First-principles data

HfSnPt2S8 (space group C2/m) / LDA (remark: doubtful: it includes the strain energy of another functional's geometry) / energy of mixing from HfPtS4 and SnPtS4 in the P2/m structure 27.77 meV/atom